Simulation summary

crystal & symmetry & system & theory & result \\
\hline
Pd2BiTe & P-6m2, no. 187 & - & HSE06 & N(E) within ~0.2 eV of EF 0.385 states/eV per atom; mean Fermi speed 6.598 10⁵ m/s \\
Au2GeSe3 & Imm2, no. 44 & - & LDA & N(E) within ~0.2 eV of EF 0.307 states/eV per atom \\
Pt4NiCu3 & P4/mmm, no. 123 & +3% uniaxial strain parallel to [100] & HSE06 & N(E) within ~0.2 eV of EF 0.342 states/eV per atom; spin polarization near the Fermi level -10.09 %; largest single-site spin moment (m_max) 1.338 μB \\
YScNb3C4 & Cm, no. 8 & -2.4% isotropic strain within the (001) plane & PBEsol & N(E) within ~0.2 eV of EF 0.329 states/eV per atom; strain energy Es 22.90 meV per atom; average in-plane normal stress (+ tensile, − compressive) -11.96 GPa \\
1T-PdS2 & P-3m1 & - & rev-vdW-DF2 & N(E) within ~0.2 eV of EF 0.339 states/eV per atom; mean Fermi speed 4.438 10⁵ m/s; G_Hill 37.68 GPa; VRH-averaged elastic modulus E 94.86 GPa; elastic modulus C11 174.6 GPa; elastic modulus C12 60.73 GPa \\
Sc5AsSe4 & Immm, no. 71 & - & r2SCAN & N(E) within ~0.2 eV of EF 0.536 states/eV per atom \\
TiCr3C2N2 & C2/m, no. 12 & - & r2SCAN & N(E) within ~0.2 eV of EF 0.398 states/eV per atom \\
Zr2GaB & R-3m, no. 166 & +0.5% isotropic strain within the (11-20) plane & MS0 & N(E) within ~0.2 eV of EF 0.453 states/eV per atom; mean Fermi speed 4.814 10⁵ m/s \\